Calculated properties

At the r²SCAN level, LiAu (space group I41/amd) shows an atomic volume of 15.4 Å3/atom.
At the r²SCAN level, tetragonal Mg7SrP (space group I4mm) shows a density of 2.26 g cm⁻³, a signed distance to the hull of all other phases (positive above) of 111 meV per atom, an atomisation energy per atom of 2.14 eV atom⁻¹ and a D(E_F) of 0.32 per eV per atom.
At the r²SCAN level, orthorhombic Ni2SrGe (space group Cmcm) shows a fraction of incident solar radiation absorbed by a flat surface of 46 %, a Q_LSP (−ε′/ε″) at 633 nm of 0.15, a 633 nm reflectivity of 55 %, a luminous transmittance in daylight (10 nm film) of 32 %, a reflectance difference between polarizations at 633 nm of 11 points and an intermediate principal plasma energy normalized to the largest of 0.97.
According to r²SCAN, cubic OsRuSi2 (space group Fm-3m) has a density of 11.53 g cm⁻³, a signed distance to the hull of all other phases (positive above) of 14 meV per atom, an atomisation energy per atom of 6.44 eV atom⁻¹ and a D(E_F) of 0.12 per eV per atom.